HSE06 (relaxed in HSE06) run on interstitial O in amorphous In-Ga oxide (In:Ga = 2:1), at a site where it rests at charge 0 as a peroxide ion, with O bonded to In at 2.14 Å, In at 2.15 Å, and O bonded to In at 2.27 Å, In at 2.28 Å, In at 2.63 Å, Fermi level at the conduction band minimum, against ½O2 (remark: a learned potential made the glass; not checked against measurements, and a related check on crystals missed; one site in one model) finished: E_form, charge state -2 = -0.55 eV
r2SCAN meta-GGA run on O_i in a-In-Zn-O (In:Zn = 1:2), site that forms a peroxide in charge state 0, with O–In bond lengths of 2.23 and 2.32 Å for one O and 2.19, 2.29 and 2.41 Å for the other (remark: a learned potential made the glass; not checked against measurements, and a related check on crystals missed; a single hole may be bound too weakly; one site in one model) finished: (-1/0) level's depth below the conduction band minimum = 0.45 eV, (-2/-1) level's depth below the conduction band minimum = 0.71 eV, (-1/0) level relative to the valence band maximum = 0.66 eV, (-2/-1) level relative to the valence band maximum = 0.40 eV
r2SCAN on HSE06 geometries run on monoclinic HfO2, O self-interstitial (O_i), charge -1, spin 1/2, about C1 symmetry, nucleus: Hf with 8 O at 2.05 to 2.37 Å, 2.35 Å from the atom with the most spin (remark: this charge is never the stable one; the isotropic part lacks core polarization) finished: ¹⁷⁷Hf isotropic hyperfine parameter a_iso = -9.13 MHz, dipolar ¹⁷⁷Hf hyperfine coupling constant T (A∥ = a_iso + 2T) = 0.20 MHz
r2SCAN+rVV10 run on B- and P-doped silica glass with B:P:Si = 3:2:14 (simulated as Si28B6P4O75), reaction B-O + H2 → B-H + H-O of one molecule with one B-O bond, transition-state structure at a typical bond of length 1.35 Å, where the B under attack has 3 O neighbors and the departing O has 1 B and 1 Si, at 142° to the bond (remark: the glass is a bond-switching model) finished: net Bader charge of the boron atom under attack = 2.37 e, AIM charge on the departing oxygen atom = -1.51 e, QTAIM charge of the molecule's attacking H atom = -0.52 e, Bader charge on the transferred H atom = 0.48 e
r2SCAN ΔSCF on r2SCAN+rVV10 geometries run on bare α-Al2O3(0001), O atom (bonded to C, and to Al of the surface) of intact adsorbed acetic acid, coverage 0.73 per nm² (remark: not checked against measurements; at best metastable, as a reacted form is lower) finished: O 1s CLS in the initial-state approximation, relative to O bonded to C in isolated AcOH molecules = 2.32 eV
DFT-LDA run on GaN (wurtzite), Lu content 8.33% of cation sites, (0001) film, biaxial strain ε = -3%, one Ga44Lu4N48 quasirandom cell, lowest-lying unconstrained +P to −P path found, 48 f.u. (remark: not checked against measurements) finished: ferroelectric switching barrier = 119.2 meV per formula unit
r2SCAN+rVV10 run on Si(001)-2×1 with adsorbed H on all spectator sites, band of the Ge-H stretch of GeH bonded to Ge and two Si (one mode per cell) at the reacting site after the step SiH4(g) → SiH3* + H* (at the two atoms of one dimer (bare Ge and bare Ge)), slab model with a cell area of 2.4 nm² (remark: the product may have lower forms) finished: average interatomic distance in the bonds that stretch = 1.541 angstrom, k∥ (Cartesian, interatomic, along the bond) = 15.0 eV/Å²
r2SCAN+rVV10 run on wurtzite AlN with La on 8.33% of the cation sites, with the dopants confined to every second basal plane, stress-free, Al44La4N48 cell (remark: not checked against measurements) finished: a = 3.174 angstrom, c = 5.093 angstrom